DFT results

* α-gallium oxide (space group R-3c), (0001) slab, 6.7 Å film: DFT-PBEsol EA 4.1 eV; vs measured: Ga2O3 (β): electron affinity 4 eV (bulk)
* LiAg2Br3 (space group Cmmm): DFT-PBEsol θ_D^el 173.8 K
* Hf2PS2Cl (space group Pm): DFT (r2SCAN) (remark: doubtful) harmonic average of the effective mass of holes over crystal directions 0.506 m0
* Mg2Sn3O8 (space group P63mc), Li substitutional on Mg (6-fold site), 1 in 4: DFT-PBE total spin moment per cell 0.998 μB, maximum site-projected spin moment 0.097 μB
* WMo (space group Imma): DFT-PBE volume 16 A^3/atom
* ilmenite-type magnesium metastannate (space group R-3), (0001) slab, 18.8 Å film: DFT-PBE (remark: doubtful: it includes the strain energy of another functional's geometry) surface formation energy 0.9 J m⁻²
* GeSb2Se2Te2 (space group R3m), neutral Sb vacancy (next to 6 Se), 28-atom cell, from the pure elements: optB88-vdW (remark: doubtful: it includes the strain energy of another functional's geometry) formation energy 0.9 eV
* CsCl, (110) film, about 14 Å thick: DFT-PBE ionization potential (IP) 5.3 eV
* HfTiSi2 (space group Pmn21), (100) slab, 7.4 Å film: DFT-PBEsol surface formation energy 2.1 J m⁻²
* WC-type tungsten mononitride, (11-20) slab, 10.0 Å film: DFT (r2SCAN) surface formation energy 1.9 J m⁻²
* MgSnO2 (space group Pm), neutral O vacancy (site 4 of 6), 24-atom cell, from the pure elements: DFT (LDA) (remark: doubtful: it includes the strain energy of another functional's geometry) formation energy 6.5 eV
* Al4C2Si (space group R-3m), (11-20) slab, 5.3 Å film: DFT-PBE mean NN distance 2.036 Å, extent of the slab's atomic coordinates along the surface normal 4.207 Å, smallest interatomic separation 1.928 Å
* Ga2BAsSb2 (space group Imm2), (100) slab, 7.9 Å film: DFT-PBEsol mean NN distance 2.270 Å, extent of the slab's atomic coordinates along the surface normal 6.602 Å, smallest interatomic separation 2.044 Å
* TaMo3Se8, Bi substitutional on Mo (site 2 of 3) in a sheet, 1 in 9: DFT (r2SCAN) E_vac − E_F 5.4 eV
* cesium monosilicide (space group Cmcm), (001) slab, 5.8 Å film: DFT-PBEsol surface formation energy 0.4 J m⁻²
* Ti2SiGe (space group P2/m), (110) slab, 9.1 Å film: DFT (r2SCAN) E_vac − E_F 4.6 eV